First-principles data

crystal, symmetry, system, functional, remark, result
amorphous InGaZnO4, -, "O atom (bonded to 1 In, 1 Ga and 2 Zn; 2.95 Å from the defect) at an O vacancy holding two H (charge 0; as two H on metals; the missing O was bonded to 1 In and 2 Ga; nearest metals Ga at 2.0 Å, Ga at 2.0 Å, In at 2.4 Å, Zn at 2.9 Å and Zn at 3.0 Å)", r2SCAN, not checked against measurements; a learned potential made the glass; with the core hole its sign may differ, O 1s XPS binding energy shift (initial-state approximation) referenced to the mean of all O sites in the defect-free film 0.45 eV; initial-state O 1s core-level shift (CLS) from the same atom's binding energy in the pristine structure 0.07 eV
the gas-phase dissociative ionization e⁻ + GeHI3 → GeI3⁺ + H + 2 e⁻, -, -, r2SCAN-D4//ωB97X-D3(BJ), not checked against measurements, 0 K thermochemical limit for the reaction 10.45 eV
beta-Ga2O3, -, "nearest-neighbor O(i)–Zr(Ga) pair, charge +1, at a 6-fold site of Ga and a 3-fold site of O, C1 symmetry, atom: the defect's O, with 1 O, 1 Ga and 1 Zr as neighbours", PBEsol at r2SCAN's lattice, the structure may be metastable in r2SCAN, highest single-atom vibrational wavenumber in a 80-site cell with one k-point and all other atoms frozen 529 cm-1
hydroxylated monoclinic HfO2 (-111) facet with 2.3 terminal OH and 2.3 μ-OH groups per nm², -, "C atom (bonded to 3 H and C) of intact adsorbed BuNH2, coverage 0.76 per nm²", PBEsol ΔSCF on r2SCAN+rVV10 geometries, not checked against measurements, core-level C 1s binding-energy shift (relative to C bonded to 3 H and C in gaseous BuNH2) -0.49 eV
product complex of the gas-phase protolysis Cu(iPr-amd) + HI → CuI + HiPr-amd, -, "singlet; HiPr-amd: N,N'-diisopropylacetamidine, iPr-amd: N,N'-diisopropylacetamidinate", ωB97X-D3(BJ), -, length of the Cu–N bond that is cleaved in the reaction 1.94 Å; MBO(Cu–N) for the bond broken during the reaction 0.56; length of the H–I bond that is cleaved in the reaction 6.20 Å; MBO(H–I) for the bond broken during the reaction 0.00; separation of the copper and iodine atoms between which the reaction forms a bond 2.39 Å; copper-iodine bond order from Mayer analysis for the bond that the reaction forms 0.99
substitutional Nb on the Ta site at the 180° (11-20) domain wall of LiTaO3 (R3c), -, "the Y wall, charge 0, defect at (0, 0, 0) of the non-polar parent's rhombohedral cell, one defect per 81 Å² of wall", HSE06 on r2SCAN+rVV10 geometries, not checked against measurements, "defect–wall interaction energy, with attraction counted as positive -0.008 eV; absolute value of the defect energy difference between the two domains 0.001 eV"
splitting of chemisorbed CH3NH into adsorbed CH3N and a hydrogen adatom on Si-terminated NiSi2(111), -, -, rev-vdW-DF2, -, "N–H distance in the transition state, breaking bond 1.59 Å; modulus of the imaginary harmonic frequency of the transition structure on a rigid slab 1150 cm-1; transition-state net Bader charge of the adsorbate -1.23 e; ΔZPE‡ (forward) -0.17 eV"
β-Si3N4(0001) with NH2 and NH coverages of 6.0 and 6.0 nm⁻², -, "band of the antisymmetric C-H stretch of CH3 bonded to N (the 3rd highest in wavenumber of 3 such; 4 modes per cell) at the reacting site after the step N-H* + HfCp(NMe2)3 → N-Hf(C5H5)(NMe2)2* + HNMe2, 1.5 nm² cell", PBEsol, "not checked against measurements; the product may have lower forms; rough, from few k-points", "infrared band strength per cell, summed over the two in-plane axes 250 km/mol"
TiC, Fm-3m, "W diffusion by exchange with a vacancy, on Ti's site, paired with a vacancy of Ti", HSE06 on r2SCAN geometries, "not checked against measurements; a lower, disordered structure isn't counted; a lower path may be missing; a hybrid on so coarse a k-mesh is unreliable in a metal; activation energies built on it missed their lab check", activation energy for migration in three dimensions 5.83 eV
Si(100)(2×1) saturated with one NH2/H pair per dimer (all NH2 on one side of the row), -, "(dimethylamino)trimethylsilane adsorbed, 1.18 nm² cell", transition-state theory on rev-vdW-DF2//r2SCAN+rVV10, not checked against measurements, log10 of the rate constant for non-dissociative desorption in s⁻¹ at 150 °C 12.6
clean MgO(100) surface, -, "surface Mg atom (bonded to 5 O, and to N of the adsorbate; 0.2 Å above the adsorbate-free surface's top heavy atom; one of 3 alike) beside intact adsorbed ZrCp(NMe2)3, coverage 0.71 per nm²", PBEsol ΔSCF on r2SCAN+rVV10 geometries, "its lab check passed, but had no case like this; a bond of the surface opens", magnesium 2p3/2 core-electron binding energy shift (ΔCEBE) from the same level in the substrate 0.44 eV
interstitial Li atom in organosilicate glass (SiCOH) with one methyl per three Si atoms, -, Fermi level at mid-gap, r2SCAN, not checked against measurements; the glass is a bond-switching model, lowest-energy charge state 1 e
the reaction BC* → B* + C* on Ru/Si-terminated CsCl-type RuSi(110), -, -, rev-vdW-DF2, -, "B–C distance in the transition state, breaking bond 2.08 Å; modulus of the imaginary harmonic frequency of the transition structure on a rigid slab 128 cm-1; transition-state net Bader charge of the adsorbate -1.88 e; ΔZPE‡ (forward) -0.04 eV"
the reaction SiFI* → SiI* + F* on Si/Ti-terminated C54-TiSi2(131) (axes a < b < c), -, -, harmonic transition-state theory on r2SCAN+rVV10//rev-vdW-DF2, the same calculation in rev-vdW-DF2 missed its lab check on barriers, log10 of the forward rate coefficient in s⁻¹ at 200 °C 11.0; log10 of the forward rate coefficient in s⁻¹ at 300 °C 11.3; log10 of the forward rate coefficient in s⁻¹ at 400 °C 11.6
wurtzite GaN, P63mc, "As on N's site, net spin 1 μB at charge +1 and 0 μB at charge 0", r2SCAN, from an extrapolated curve; such values missed their lab check, "lattice relaxation energy in charge state +1, starting from the relaxed structure of charge state 0 0.26 eV; mean number of phonons emitted (Huang–Rhys factor) on relaxing in charge state +1 from the charge 0 geometry 5.5"
YPt2Si2, P4/nmm, r2SCAN structure, r2SCAN + spin-orbit coupling + Boltzmann transport with a constant mean free path, not checked against measurements, transverse orbital magnetoresistance Δρ/ρ at Bλ = 100 T nm (averaged over three axes) 1.9 %; transverse orbital magnetoresistance Δρ/ρ at Bλ = 1000 T nm (averaged over three axes) 50 %; three-axis-averaged longitudinal orbital magnetoresistance at Bλ = 100 T·nm 0.63 %; three-axis-averaged longitudinal orbital magnetoresistance at Bλ = 1000 T·nm 14 %
O-site N in amorphous Ga-Zn mixed oxide ([Ga]:[Zn] = 1:5), -, "at an O site originally bonded to Zn at 1.93 Å, Zn at 1.95 Å, Zn at 1.95 Å, Zn at 2.02 Å", r2SCAN, "a learned potential made the glass; not checked against measurements, and a related check on crystals missed; the RPA puts such levels lower in energy; one site in one model", (+/-) thermodynamic transition level below the conduction band edge 1.07 eV
the reaction Al(CH3)2ClF* + RuF4* → Ru(CH3)F4* + Al(CH3)ClF* on Al-terminated RuAl(100), -, -, RPBE//rev-vdW-DF2, this method puts whole depositions too far uphill, "energy change of the surface reaction, each species adsorbed on its own 0.31 eV"
wet-etch step in which HF2⁻(aq) breaks the Ge-Ge bond of Ge(SiH3)2(OH)-GeH3 (cluster model of SiGe), -, "3 further explicit waters, etchant at 1 mol/L, direct path with no adduct", r2SCAN-D4/SMD//B3LYP-D4, "this method missed its lab check; in ωB97M-V/SMD it lies below a neighboring minimum, so is no barrier from that side", Gibbs free energy of TS3 (H transfer) relative to the separated reactants at 25 °C 109.6 kJ/mol
gas-phase dissociative ionization e⁻ + BH(OMe)2 → BH(OMe)⁺ + OCH3 + 2 e⁻, -, -, ωB97M-V//ωB97X-D3(BJ), not checked against measurements, 0 K thermochemical limit for the reaction 12.04 eV
Co(tmeda)Cl2 adsorbed on Co/Si-terminated CoSi(100) precovered with 16.6 Si per nm², -, "1.56 nm² cell, tmeda: tetramethylethylenediamine", RPBE//rev-vdW-DF2, the same calculation in rev-vdW-DF2 missed its lab check on clean surfaces; the surface itself rearranges; the layer rearranges into a lower form than its reference; an adsorbed state may be short-lived; it binds differently on the clean surface, change in E_ads with respect to the pristine surface (positive = less strongly bound) 0.40 eV
AlPt, P2_13, "self-supporting film (orientation (111), thickness 0.56 nm), 8 atomic layers, unlike faces with the top one Pt-terminated and cut 0.87 Å above the next Al layer", r2SCAN, -, geometry-optimised interlayer separation (layers 1 and 2 from the top) 0.586 Å; geometry-optimised interlayer separation (layers 2 and 3 from the top) 0.834 Å; geometry-optimised interlayer separation (layers 3 and 4 from the top) 0.958 Å
"one Ti adatom on freestanding monolayer h-BN with a single V_B, in-plane lattice expanded by 6% biaxially", -, -, HSE06+rVV10 on r2SCAN+rVV10 geometries, not checked against measurements, barrier to cross the sheet from its landing position 0.16 eV
B-doped rocksalt AlN with 6.25% of the cation sites substituted, -, "stress-free, one quasi-random Al45B3N48 cell", LDA, not checked against measurements, lattice parameter a 4.014 Å